Calculated properties

## (110) LaTaN2O surface [Pmc21, orthorhombic], 9.9 Å thick
r2SCAN results
ionization energy: 5.66 eV

## Au6In5Bi [R32, rhombohedral]
HSE06 results
formation energy: -0.21 eV per atom